{"formula": "regular Si–O bond in the interfacial region of HfSiO4 on Si(001)", "case": "0.1 Å into the Si from interface 1, the upper (001) face of Si against HfSiO4, total charge 0, reaction: among the atoms of Si-O + H2O, a step that breaks O-H and forms Si-O and O-H", "xc": "r2SCAN+rVV10", "remark": "one path at one site in one model; a more direct path may be much lower; not checked against measurements", "ETS relative to neutral site + H2O(g) [eV]": 1.24}
{"formula": "regular Al-O bond near the interface of Al2O3 on 4H-SiC(0001)", "case": "1.3 Å into the amorphous Al2O3 from interface 1, the Si face, (0001), of 4H-SiC against Al2O3, total charge 0, reaction: Al-O + H2O → Al-OH + H-O", "xc": "HISS", "remark": "one path at one site in one model; an end point may not be fully relaxed; r2SCAN's zero-point terms may not suit the hybrids; not checked against measurements", "ETS relative to neutral site + H2O(g) [eV]": 1.00}
{"formula": "a regular Al-O bond near the interface of Al2O3 on Ge(001)", "case": "0.9 Å into the amorphous Al2O3 from interface 1, the upper (001) face of Ge against Al2O3, total charge 0, reaction: Al-O + H2O → Al-OH + H-O", "xc": "r2SCAN+rVV10", "remark": "one path at one site in one model; an end point may not be fully relaxed; more than one step, with one saddle converged; not checked against measurements", "ETS relative to neutral site + H2O(g) [eV]": -0.07}